DFT results

Within r²SCAN, the monoclinic AsCu₈Ge₄Mg₄Te₁₅ (100) surface in Cm is found to have an E_surf of 0.35 J/m2. the monoclinic Ag₅Ga₃Mg₂ (11-1) surface in C2/c was studied in r²SCAN, where its E_surf equals 0.75 J/m2. The (211) surface of Ba2In2O5 in Ima2 was studied in r²SCAN+rVV10, where its E_surf equals 1.19 J/m2. The (100) surface of ErAgTe2 in P-421m was studied in r²SCAN+rVV10, where its E_surf equals 0.63 J/m2. Within r²SCAN, the rhombohedral TaW₄ (11-20) surface in R-3m is found to have an E_surf of 3.39 J/m2. The (110) surface of Ba2TiO4 in P21/c was studied in r²SCAN, where its E_surf equals 0.69 J/m2. the tetragonal BGeTa₄ (001) surface in P4/mcc was studied in r²SCAN, where its E_surf equals 2.68 J/m2. the rhombohedral AsHgP (0001) surface in R3m was studied in r²SCAN+rVV10, where its E_surf equals 0.22 J/m2. The (111) surface of USbAs in P4/nmm was studied in r²SCAN+rVV10, where its E_surf equals 0.96 J/m2. Within r²SCAN+rVV10, the (10-12) surface of BaAg2S2 in P-3m1 is found to have an E_surf of 0.53 J/m2. The (311) surface of Ca6TaO8 in Fm-3m was studied in r²SCAN, where its E_surf equals 0.89 J/m2. the cubic BeSe₄Zn₃ (310) surface in P-43m was studied in r²SCAN (remark: perhaps lowered by a distortion), where its E_surf equals 0.64 J/m2.